Computed values

HSE06 predicts that the TiTa3O6(10-11) surface [R-3] (outermost layer O, subsurface O and Ta, from the bulk band edges) has a conduction band minimum below the vacuum level of 3.47 eV.
HSE06 gives the Mg2Ge2As3P(100) surface [C2] (outermost layer half a layer of As, subsurface MgGe, from the bulk band edges) a conduction band minimum below the vacuum level of 3.78 eV.
HSE06 predicts that the YScTe3(10-1) surface [P21/m] (outermost layer Te, subsurface Te and Sc, from the bulk band edges) has a conduction band minimum below the vacuum level of 4.41 eV.
HSE06 gives the Lu3CuO6(012) surface [P-1] (outermost layer O, subsurface O and LuO, from the bulk band edges) a conduction band minimum below the vacuum level of 5.41 eV.
r2SCAN+rVV10 predicts that the (001) surface of Pb3SnTe4 [P4/mmm] (ending in PbTe over PbTe and SnTe, from the bulk band edges) has a conduction band minimum below the vacuum level of 3.74 eV.
r2SCAN gives the ZnTeF6(11-20) surface [R-3] (outermost layer 2 F, subsurface F, from the bulk band edges) a conduction band minimum below the vacuum level of 3.48 eV.
r2SCAN gives the (11-1) surface plane of petedunnite (CaZnSi2O6) [C2/c] (outermost layer CaO, subsurface SiO, from the bulk band edges) a conduction band minimum below the vacuum level of 1.28 eV.
r2SCAN predicts that the Ba2Ta6O15(TeO3)2(111) surface [C2/m] (outermost layer O, subsurface O, Te, O, Ba and O, from the bulk band edges) has a conduction band minimum below the vacuum level of 4.02 eV.
r2SCAN+rVV10 predicts that the (001) surface of BaCdS2 [Pnma] (ending in S over Cd, from the bulk band edges) has a conduction band minimum below the vacuum level of 3.97 eV.
r2SCAN+rVV10 predicts that the (010) surface plane of In2Te5(I) (outermost layer Te, subsurface Te and Te, from the bulk band edges) has a conduction band minimum below the vacuum level of 4.23 eV.
r2SCAN predicts that the Cd4OS3(100) surface [Pmn21] (outermost layer Cd2OS, subsurface Cd, from the bulk band edges) has a conduction band minimum below the vacuum level of 4.77 eV.
HSE06 predicts that the olivine-type Mg2SiS4(121) surface (outermost layer S, subsurface 2 S, from the bulk band edges) has a conduction band minimum below the vacuum level of 3.23 eV.
HSE06 predicts that the Mg2Cd2Te3Se(11-1) surface [C2] (outermost layer MgCdTeSe, subsurface Mg, from the bulk band edges) has a conduction band minimum below the vacuum level of 3.62 eV.
HSE06 predicts that the Sr3Cr2MoO9(10-11) surface [P-3m1] (outermost layer half a layer of SrO, subsurface CrO2, SrO and MoO2, from the bulk band edges) has a conduction band minimum below the vacuum level of 2.95 eV.
r2SCAN gives the NaBaPdH3(10-10) surface [P63/mmc] (outermost layer half a layer of Na, subsurface 2 H, from the bulk band edges) a conduction band minimum below the vacuum level of 1.10 eV.
HSE06 predicts that the (101) surface of CuO [P42/mmc] (ending in O over 2 Cu, from the bulk band edges) has a conduction band minimum below the vacuum level of 3.69 eV.